DFT results

- Ba2Au4Sn3Sb (space group C222), point defect Ca_Ba, 1 in every 6 substituted: PET-MAD-S 1.6 (machine-learned potential) substitution energy 0.93 eV
- Na2PdH6 (space group Fm-3m), (111) surface, 16.7 Å film: WC calculated band gap 3.05 eV
- La2AgGa2 (space group P4/mbm), (100) surface, 7.1 Å film: r2SCAN surface energy 1.03 J/m2
- (100) SrCrMn2F8 surface (space group Cmmm), thickness t = 10.5 Å: MS0 (remark: not the ground state; doubtful: it includes the strain energy of another functional's geometry) surface energy -0.06 J/m2
- CoNi4 (space group I4/m): HSE06 net moment 1.06 μB/atom
- TeAsI (space group P21/m): rVV10 (remark: without LO-TO splitting) top optical phonon 196 cm-1
- Ba4Sb3 (space group I-43d), point defect Sr_Ba, 1 in every 16 substituted: MACE-MPA-0 (machine-learned potential) substitution energy 0.09 eV
- LaAu4AgGa2 (space group R-3m): HSE06 density of states within about 0.4 eV of the Fermi level 0.303 states/eV per atom
- Ga2Al2P3As (space group Cmm2): r2SCAN calculated band gap 1.62 eV
- Sc2Pt4AlSi (space group Amm2): HSE06 (remark: doubtful: it includes the strain energy of another functional's geometry) energy of formation -1.33 eV/atom
- CsCuZrSe3 (space group Cmcm), S substituting for Se (6-fold site), 1 in 18: PBEsol substitution energy -0.35 eV
- (101) Tl2SeBr6 surface (space group I4/m), thickness t = 17.7 Å: HSE06 ionization energy 7.13 eV
- CaZn2AlSi, (100)-oriented film, t_film ≈ 12 Å, surface ∥ parent {100}_tet, Li replacing the outermost Ca: r2SCAN calculated band gap 0.00 eV
- Rb4HCl3 (space group Cmmm), point defect Te_Cl (site 1 of 2), 1 in every 12 substituted: r2SCAN lattice constant a 9.184 Å, lattice constant b 13.12 Å, lattice constant c 4.683 Å, mean distance from the doped site to its 6 nearest neighbours 3.583 Å, change in volume per atom 2.331 %
- Ir3Pt (space group P4/mmm): HSE06 density of states within about 0.4 eV of the Fermi level 0.827 states/eV per atom
- (010) Sc6ZnSe5 surface (space group C2/m), thickness t = 11.4 Å: PET-OMat-S (machine-learned potential) surface energy 0.78 J/m2